[GGA-PBEsol] RbSbTe2 (11-20) surface (R3m), 6.7 Å film: avg. NN distance rNN = 2.969 Å, slab thickness between the outermost nuclei = 5.356 Å, minimum interatomic distance = 2.713 Å
[HSE] BeNaP (11-20) surface (P-6m2), 20.1 Å film: avg. NN distance rNN = 2.365 Å, slab thickness between the outermost nuclei = 18.85 Å, minimum interatomic distance = 1.943 Å
[HSE] TaO2 (tantalum dioxide) (P2_1/c), (010) surface plane, 4.8 Å film: avg. NN distance rNN = 1.918 Å, slab thickness between the outermost nuclei = 4.709 Å, minimum interatomic distance = 1.893 Å
[r²SCAN] MgSc2Pd4Sn (R-3m), (11-20) surface, 6.8 Å film: avg. NN distance rNN = 2.715 Å, slab thickness between the outermost nuclei = 4.858 Å, minimum interatomic distance = 2.655 Å
[r²SCAN] Au3InSc4 (11-20) surface (R-3m), 12.0 Å film: avg. NN distance rNN = 2.829 Å, slab thickness between the outermost nuclei = 10.55 Å, minimum interatomic distance = 2.711 Å
[r²SCAN] Ag2Cu (100) surface (P4/nmm), 9.9 Å film: avg. NN distance rNN = 2.628 Å, slab thickness between the outermost nuclei = 8.662 Å, minimum interatomic distance = 2.396 Å
[r²SCAN] MgPd2Pt5 (100) surface (I4/mmm), 5.8 Å film: avg. NN distance rNN = 2.714 Å, slab thickness between the outermost nuclei = 4.096 Å, minimum interatomic distance = 2.669 Å
[r²SCAN] Ag2Cu5 (R-3m), (11-20) surface, 6.7 Å film: avg. NN distance rNN = 2.481 Å, slab thickness between the outermost nuclei = 5.895 Å, minimum interatomic distance = 2.380 Å
[GGA-PBEsol] AsBa2BiHg (100) surface (Cmc2_1), 9.6 Å film: avg. NN distance rNN = 2.933 Å, slab thickness between the outermost nuclei = 7.417 Å, minimum interatomic distance = 2.627 Å
[r²SCAN] PdRu3Si3Zr2 (010) surface (Amm2), 10.9 Å film: avg. NN distance rNN = 2.484 Å, slab thickness between the outermost nuclei = 9.489 Å, minimum interatomic distance = 2.346 Å
[r²SCAN] PPd2 (111) surface (Fm-3m), 19.6 Å film: avg. NN distance rNN = 2.437 Å, slab thickness between the outermost nuclei = 17.58 Å, minimum interatomic distance = 2.394 Å
[GGA-PBEsol] AgPd3Ti2 (110) surface (P4/mmm), 8.0 Å film: avg. NN distance rNN = 2.658 Å, slab thickness between the outermost nuclei = 6.063 Å, minimum interatomic distance = 2.577 Å